First-principles data

| compound | case | theory | remark | result |
|---|---|---|---|---|
| amorphous mixed oxide of indium, gallium and zinc in the atomic proportions 2:3:1 | O atom (bonded to 3 Ga; 3.72 Å from the defect) at interstitial H (charge -1; as H on metal; nearest metals Ga at 1.6 Å, In at 2.2 Å, Ga at 3.0 Å, Zn at 3.0 Å and Ga at 3.3 Å) | HSE06 on r2SCAN geometries | such values missed their lab check; a learned potential made the glass; usually not the lowest form at this charge; includes a lasting rearrangement of the glass | C_Q(¹⁷O) 5.65 MHz |
| amorphous mixed oxide of indium, gallium and zinc in the atomic proportions 1:1:2 | O atom (bonded to 2 In and 1 Ga at 1.83 to 2.16 Å), no defects, quench #6 | r2SCAN | such values missed their lab check; a learned potential made the glass | C_Q(¹⁷O) 5.82 MHz; EFG tensor asymmetry 0.06 |
| amorphous In-Ga oxide (In:Ga = 1:5) | O atom (bonded to 1 In and 3 Ga; 2.99 Å from the defect) at an O vacancy holding one H (charge +1; as H on metal; the missing O was bonded to 3 Ga; nearest metals Ga at 1.8 Å, Ga at 1.8 Å, Ga at 2.2 Å, Ga at 3.5 Å and Ga at 3.9 Å) | HSE06 on r2SCAN geometries | such values missed their lab check; a learned potential made the glass | C_Q(¹⁷O) -3.10 MHz |
| amorphous InGaZnO₄ with a low mass density of 5.24 g cm⁻³ | O atom (neighbours Ga at 1.85 Å (which has 4 O), Zn at 1.94 Å (4 O), In at 2.15 Å (4 O); 2.47 Å from the defect) at an O vacancy (charge +2; the missing O was bonded to 1 In, 1 Ga and 1 Zn; nearest metals In at 2.3 Å, Zn at 2.4 Å, Ga at 2.8 Å, In at 3.1 Å and Ga at 3.4 Å) | r2SCAN | such values missed their lab check; a learned potential made the glass | C_Q(¹⁷O) 4.79 MHz; EFG tensor asymmetry 0.61 |
| amorphous mixed oxide of indium, gallium and zinc in the atomic proportions 3:1:2 | O atom (bonded to 1 In, 1 Ga and 2 Zn at 1.95 to 2.22 Å), no defects, quench #3 | r2SCAN | such values missed their lab check; a learned potential made the glass | C_Q(¹⁷O) -2.64 MHz; EFG tensor asymmetry 0.89 |
| non-crystalline Ga-Zn oxide of metal composition Ga:Zn = 1:5 | O atom (bonded to 4 Zn at 1.90 to 2.04 Å), no defects, quench #2 | LAK on r2SCAN geometries | such values missed their lab check; a learned potential made the glass | C_Q(¹⁷O) -1.80 MHz |
| amorphous mixed oxide of indium, gallium and zinc in the atomic proportions 5:1:6 | O atom (bonded to 1 In and 3 Zn at 1.99 to 2.25 Å), no defects, quench #4 | HSE06 on r2SCAN geometries | such values missed their lab check; a learned potential made the glass | C_Q(¹⁷O) -1.40 MHz |
| amorphous In-Ga-Zn oxide (In:Ga:Zn = 4:1:1) | O atom (bonded to 3 In; 3.02 Å from the defect) at an O vacancy holding one H (charge +1; as H on metal; the missing O was bonded to 3 In and 1 Zn; nearest metals Zn at 1.9 Å, In at 2.1 Å, In at 2.2 Å, In at 2.4 Å and In at 3.6 Å) | LAK on r2SCAN geometries | such values missed their lab check; a learned potential made the glass | C_Q(¹⁷O) 1.85 MHz |
| non-crystalline In₂O₃ | O atom (bonded to 3 In at 2.11 to 2.14 Å), no defects, quench #1 | r2SCAN | such values missed their lab check; a learned potential made the glass | C_Q(¹⁷O) 4.80 MHz; EFG tensor asymmetry 0.50 |
| non-crystalline In-Zn oxide of metal composition In:Zn = 1:1 | O atom (bonded to 2 In and 3 Zn at 1.93 to 2.55 Å), no defects, quench #4 | LAK on r2SCAN geometries | such values missed their lab check; a learned potential made the glass | C_Q(¹⁷O) -2.62 MHz |
| amorphous mixed oxide of indium, gallium and zinc in the atomic proportions 4:2:3 | O atom (bonded to 1 In and 2 Ga; 2.81 Å from the defect) at interstitial H (charge -1; as a hydroxyl; nearest metals In at 2.4 Å, In at 2.5 Å, Ga at 2.9 Å, Ga at 2.9 Å and In at 3.1 Å) | r2SCAN | such values missed their lab check; a learned potential made the glass; it may ionize in a larger cell; metals trap two of the electrons, and in HSE06 such forms are almost never as stable as charge +1; includes a lasting rearrangement of the glass | C_Q(¹⁷O) 5.88 MHz; EFG tensor asymmetry 0.12 |
| amorphous mixed oxide of indium, gallium and zinc in the atomic proportions 2:2:1 | O atom (bonded to 1 In and 2 Ga at 1.85 to 2.21 Å), no defects, quench #2 | r2SCAN with semicore states | such values missed their lab check; a learned potential made the glass | C_Q(¹⁷O) 5.16 MHz |
| amorphous mixed oxide of indium, gallium and zinc in the atomic proportions 2:1:1 | O atom (bonded to 1 In, 2 Ga and 1 Zn at 1.94 to 2.39 Å), no defects, quench #4 | LAK on r2SCAN geometries | such values missed their lab check; a learned potential made the glass | C_Q(¹⁷O) -1.32 MHz |
| amorphous In-Ga-Zn oxide (In:Ga:Zn = 3:1:1) | O atom (bonded to 4 In; 3.16 Å from the defect) at an O vacancy (charge 0; the missing O was bonded to 3 In and 1 Ga; nearest metals Ga at 1.6 Å, In at 1.8 Å, In at 2.4 Å, In at 2.7 Å and In at 3.4 Å) | r2SCAN | such values missed their lab check; a learned potential made the glass | C_Q(¹⁷O) 1.64 MHz; EFG tensor asymmetry 0.47 |
| non-crystalline Ga-Zn oxide of metal composition Ga:Zn = 1:2 | O atom (bonded to 1 Ga and 2 Zn; 3.55 Å from the defect) at an O vacancy holding one H (charge +1; as H on metal; the missing O was bonded to 2 Ga and 2 Zn; nearest metals Ga at 1.7 Å, Zn at 2.5 Å, Zn at 2.7 Å, Zn at 3.4 Å and Ga at 3.6 Å) | HSE06 on r2SCAN geometries | such values missed their lab check; a learned potential made the glass; includes a lasting rearrangement of the glass | C_Q(¹⁷O) 5.72 MHz |
| amorphous mixed oxide of indium, gallium and zinc in the atomic proportions 1:2:1 | O atom (bonded to 1 In, 1 Ga and 1 Zn; 3.61 Å from the defect) at an O vacancy holding two H (charge 0; as two H on metals; the missing O was bonded to 3 In; nearest metals In at 2.1 Å, In at 2.1 Å, In at 2.1 Å, Ga at 3.2 Å and Zn at 3.7 Å) | LAK on r2SCAN geometries | such values missed their lab check; a learned potential made the glass; the sign means little, as η is near 1 | C_Q(¹⁷O) 3.87 MHz |
| amorphous Ga2O3 | O atom (bonded to 3 Ga; 2.91 Å from the defect) at an O vacancy holding one H (charge +1; as H on metal; the missing O was bonded to 3 Ga; nearest metals Ga at 1.9 Å, Ga at 2.2 Å, Ga at 2.3 Å, Ga at 3.3 Å and Ga at 3.7 Å) | r2SCAN | such values missed their lab check; a learned potential made the glass | C_Q(¹⁷O) 6.26 MHz; EFG tensor asymmetry 0.18 |
| amorphous mixed oxide of indium, gallium and zinc in the atomic proportions 1:4:1 | O atom (bonded to 1 In and 2 Ga; 3.53 Å from the defect) at an O vacancy (charge +2; the missing O was bonded to 1 In and 2 Ga; nearest metals Ga at 1.7 Å, Ga at 2.1 Å, In at 2.8 Å, Zn at 3.0 Å and Ga at 3.4 Å) | r2SCAN | such values missed their lab check; a learned potential made the glass | C_Q(¹⁷O) 4.33 MHz; EFG tensor asymmetry 0.63 |
| amorphous mixed oxide of indium, gallium and zinc in the atomic proportions 2:1:2 | O atom (bonded to 2 In, 1 Ga and 1 Zn; 3.03 Å from the defect) at interstitial H (charge -1; as H on metal; nearest metals Ga at 1.7 Å, Ga at 1.8 Å, In at 2.7 Å, Zn at 3.0 Å and Ga at 3.3 Å) | LAK on r2SCAN geometries | such values missed their lab check; a learned potential made the glass; usually not the lowest form at this charge | C_Q(¹⁷O) 1.64 MHz |
| amorphous In-Ga-Zn oxide (In:Ga:Zn = 1:3:6) | O atom (bonded to 1 Ga and 3 Zn; 3.15 Å from the defect) at interstitial H (charge -1; as a hydroxyl; nearest metals Zn at 2.5 Å, Zn at 2.5 Å, Zn at 2.6 Å, Zn at 2.8 Å and Zn at 3.0 Å) | HSE06 on r2SCAN geometries | such values missed their lab check; a learned potential made the glass; it may ionize in a larger cell; metals trap two of the electrons, and in HSE06 such forms are almost never as stable as charge +1; the sign means little, as η is near 1 | C_Q(¹⁷O) 2.85 MHz |
| amorphous mixed oxide of indium, gallium and zinc in the atomic proportions 3:2:1 | O atom (bonded to 2 Ga and 1 Zn; 3.29 Å from the defect) at interstitial H (charge -1; as a hydroxyl; nearest metals Zn at 2.6 Å, Ga at 2.6 Å, In at 2.8 Å, Ga at 2.9 Å and Zn at 3.3 Å) | r2SCAN | such values missed their lab check; a learned potential made the glass; metals trap two of the electrons, and in HSE06 such forms are almost never as stable as charge +1; includes a lasting rearrangement of the glass | C_Q(¹⁷O) -4.27 MHz; EFG tensor asymmetry 0.84 |